- Ba2Ga3Al4Si (space group P-4m2): HSE (remark: doubtful) density of electronic states g(E) within roughly 0.4 eV on either side of the Fermi level 0.175 states/eV per atom
- Al2Ga2Yb (space group I4/mmm): r²SCAN (remark: doubtful) density of electronic states g(E) within roughly 0.4 eV on either side of the Fermi level 1.083 states/eV per atom
- Al2AgV (space group P4/mmm): OFR2 density of electronic states g(E) within roughly 0.4 eV on either side of the Fermi level 0.448 states/eV per atom
- Au4Ca3 (space group R-3), Ga_Au (site 1 of 3), 1 out of 16: HSE density of electronic states g(E) within roughly 0.4 eV on either side of the Fermi level 0.375 states/eV per atom
- GeSi7C7Sn (space group Pmm2), neutral C_i, 32-atom simulation cell: r²SCAN density of electronic states g(E) within roughly 0.4 eV on either side of the Fermi level 0.194 states/eV per atom
- ordered W0.5Mo0.5Ru3 (space group P-3m1): HSEsol density of electronic states g(E) within roughly 0.4 eV on either side of the Fermi level 0.800 states/eV per atom
- In2PtZr (space group P4/mmm): GGA-PBEsol density of electronic states g(E) within roughly 0.4 eV on either side of the Fermi level 0.458 states/eV per atom
- TaHf4SSe9 (space group P1), neutral V_Se (site 2 of 9), 30-atom simulation cell: r²SCAN+D3(BJ) density of electronic states g(E) within roughly 0.4 eV on either side of the Fermi level 0.312 states/eV per atom
- Ru3HfSc2 (space group P-3m1), neutral Ru_Hf, 36-atom simulation cell: HSE density of electronic states g(E) within roughly 0.4 eV on either side of the Fermi level 0.430 states/eV per atom
- FeCo2Pt (space group P4/mmm): r²SCAN density of electronic states g(E) within roughly 0.4 eV on either side of the Fermi level 0.715 states/eV per atom, spin polarization P close to the Fermi level -62.86 %, largest local magnetic moment (spin contribution) 3.069 μB
- IrV2WO8 (space group Imm2): r²SCAN density of electronic states g(E) within roughly 0.4 eV on either side of the Fermi level 0.227 states/eV per atom, spin polarization P close to the Fermi level 82.48 %, largest local magnetic moment (spin contribution) 1.431 μB
- Al4Pt3Rh (space group R3), neutral V_Al (next to 6 Al, 6 Pt and 1 Rh), 32-atom simulation cell: GGA-PBEsol density of electronic states g(E) within roughly 0.4 eV on either side of the Fermi level 0.425 states/eV per atom
- NiV7 (space group Im-3m), neutral Vac_Ni, 32-atom simulation cell: vdW-DF3-opt2 density of electronic states g(E) within roughly 0.4 eV on either side of the Fermi level 1.326 states/eV per atom
- WRh3 (space group P63/mmc), Y substituting for Rh, 1 in 18: HSE12 density of electronic states g(E) within roughly 0.4 eV on either side of the Fermi level 0.421 states/eV per atom
- Ru2Ta16C9 (space group R3m), distant pair: SCAN+rVV10 density of electronic states g(E) within roughly 0.4 eV on either side of the Fermi level 0.394 states/eV per atom
- ordered LaGa0.5Al3.5 (space group P4mm), neutral V_Al (site 3 of 5), 30-atom simulation cell: GGA-PBEsol (remark: doubtful: the average over energy may be far from the value at the Fermi level itself, and can even change the other way) density of electronic states g(E) within roughly 0.4 eV on either side of the Fermi level 0.458 states/eV per atom
- Ni14VGe (space group P4/mmm), neutral Ge_Ni (site 4 of 5), 32-atom simulation cell: r²SCAN+rVV10 (remark: doubtful) density of electronic states g(E) within roughly 0.4 eV on either side of the Fermi level 0.936 states/eV per atom, spin polarization P close to the Fermi level -55.27 %, net spin magnetic moment per cell 10.13 μB, largest local magnetic moment (spin contribution) 0.897 μB
- TaZr7C4N4 (space group Pm), Mo_Zr (site 3 of 7), 1 out of 21: GGA-PBEsol density of electronic states g(E) within roughly 0.4 eV on either side of the Fermi level 0.321 states/eV per atom
- Mo3Ta4 (space group R3m), Nb_Mo (next to 1 Mo and 7 Ta), 1 out of 12: v2-sregTM density of electronic states g(E) within roughly 0.4 eV on either side of the Fermi level 0.889 states/eV per atom
- Pt3Rh (space group P4/mmm), +2.4% biaxial strain in the (001) plane: r²SCAN density of electronic states g(E) within roughly 0.4 eV on either side of the Fermi level 1.559 states/eV per atom
- Zn9Cu2Hf3 (space group C2/m): GGA-PBEsol density of electronic states g(E) within roughly 0.4 eV on either side of the Fermi level 0.456 states/eV per atom
- MoHf4C3N2 (space group R-3m): LDA density of electronic states g(E) within roughly 0.4 eV on either side of the Fermi level 0.258 states/eV per atom
- Au4ScCa3 (space group P4/mmm), Zn_Au (14-fold site), 1 out of 16: r²SCAN (remark: doubtful) density of electronic states g(E) within roughly 0.4 eV on either side of the Fermi level 0.575 states/eV per atom
- Ta2W3C5 (space group Amm2): r²SCAN+D3(BJ) density of electronic states g(E) within roughly 0.4 eV on either side of the Fermi level 0.482 states/eV per atom
- NiCo3Pt (space group Cm): LDA density of electronic states g(E) within roughly 0.4 eV on either side of the Fermi level 1.246 states/eV per atom, spin polarization P close to the Fermi level -59.30 %, largest local magnetic moment (spin contribution) 1.700 μB
- GaNiRuV (space group I-4m2): GGA-PBEsol density of electronic states g(E) within roughly 0.4 eV on either side of the Fermi level 0.763 states/eV per atom
- Pd4Mg8Ca (space group C2/m): GGA-PBEsol density of electronic states g(E) within roughly 0.4 eV on either side of the Fermi level 0.416 states/eV per atom
- La8Ge3Se5 (space group R-3m), neutral V_Se (site 3 of 3), 32-atom simulation cell: LDA density of electronic states g(E) within roughly 0.4 eV on either side of the Fermi level 0.415 states/eV per atom
- La2AgZn4Ge3 (space group C222), Sn substituting for Ge (4-fold site), 1 in 9: HISS density of electronic states g(E) within roughly 0.4 eV on either side of the Fermi level 0.190 states/eV per atom
- AlCuAg2Se4 (space group I-4), neutral O_i, 32-atom simulation cell: HSE density of electronic states g(E) within roughly 0.4 eV on either side of the Fermi level 0.529 states/eV per atom
- Ca3Au6Si2Ge4 (space group Fmm2): LDA density of electronic states g(E) within roughly 0.4 eV on either side of the Fermi level 0.300 states/eV per atom
- Al2Cu4Rh4Nb5Ti (space group Fmm2): mBEEF density of electronic states g(E) within roughly 0.4 eV on either side of the Fermi level 0.718 states/eV per atom